{"compound": "MgFe2O3", "space_group": "C2/m", "system": "at 4.5 GPa", "method": "HSE06", "remark": "not the ground state; doubtful", "theoretical band gap [eV]": 2.80}
{"compound": "ScWO4", "space_group": "Cmmm", "system": "in the DyWO4 lattice", "method": "r²SCAN", "remark": "without LO-TO splitting", "top zone-centre optical mode [cm^-1]": 681}
{"compound": "PtNiSi2", "space_group": "P4mm", "method": "PBEsol+DMFT", "largest long-lived d-shell local moment in the paramagnetic state [μB]": 0.031, "maximum short-time (τ = 0) d-shell moment [μB]": 0.972, "mass enhancement m*/m": 1.069}
{"compound": "CaSnS2", "space_group": "P4/nmm", "system": "relaxed from P21/m", "method": "HSE06", "formation energy from the elements [eV atom⁻¹]": -1.30}
{"compound": "K3Ta2NbO9", "space_group": "P-3m1", "method": "r2SCAN+D3(BJ)-ATM", "average electron effective mass [m_e]": 0.43}
{"compound": "LaPtCu2", "space_group": "R3m", "method": "HSE06", "remark": "without LO-TO splitting", "top zone-centre optical mode [cm^-1]": 209}
{"compound": "MnIrTe", "space_group": "F-43m", "method": "MACE-MPA-0 (machine-learned potential)", "lowest ω_opt(Γ) (< 0 if imaginary) [cm^-1]": 160.6}
{"compound": "ordered Ta0.5Nb0.5As0.25P0.75", "space_group": "Cm", "method": "r²SCAN", "maximum zone-centre phonon frequency ω_max of the modelled cell [cm^-1]": 394.6, "enthalpy of mixing ΔH_mix from the Cm end members Nb4AsP3 and Ta4AsP3 [meV/atom]": -0.440}
{"compound": "ZrMnCoGe", "space_group": "F-43m", "system": "(001) plane strained biaxially by -1.5%", "method": "TASK", "theoretical band gap [eV]": 0.19}
{"compound": "ordered W0.5Mo1.5Ta0.5Nb0.5", "space_group": "Cmm2", "method": "PBEsol", "resistivity ρ at 300 K [uOhm cm]": 5.6}
{"compound": "Cs2SrCdCl6", "space_group": "Fm-3m", "system": "(110) plane strained biaxially by +1.6%", "method": "r²SCAN", "D_calc [g/cm^3]": 3.411, "average distance from each atom to its closest neighbor [angstrom]": 2.888, "distance from cesium to the closest atom in its first coordination shell [angstrom]": 3.803, "maximum distance from Cs to its first-shell neighbors [angstrom]": 3.928, "perpendicular strain ε⊥ along the (110) normal [%]": -1.433}
{"compound": "SnPbSSe", "space_group": "Cm", "method": "r2SCAN+rVV10+SOC", "cell volume per atom [A^3/atom]": 26.7}
{"compound": "Na2CdSnSe4", "space_group": "I-4", "method": "MACE-MPA-0 (machine-learned potential)", "C44 [GPa]": 11.38, "maximum zone-centre phonon frequency ω_max of the modelled cell [cm^-1]": 207.7, "ν (Hill average)": 0.373, "polycrystalline longitudinal sound velocity [km s⁻¹]": 3.063, "S-wave velocity of the polycrystalline material [km s⁻¹]": 1.380, "Debye characteristic temperature from elastic data [K]": 146.5}
{"compound": "AgAlS2", "space_group": "P3m1", "method": "v2-sregTM", "theoretical smallest valence-to-conduction band gap at the same k-point [eV]": 2.165, "observed": "AgAlS2 (chalcopyrite, I-42d): band gap = 3.13 eV"}
{"compound": "MgZrO3", "space_group": "R-3c", "method": "LAK", "remark": "doubtful: it includes the strain energy of another functional's geometry", "formation energy from the elements [eV atom⁻¹]": -3.36}
{"compound": "YMn2Ge2", "space_group": "I4/mmm", "method": "HSE06", "remark": "without LO-TO splitting", "top zone-centre optical mode [cm^-1]": 253}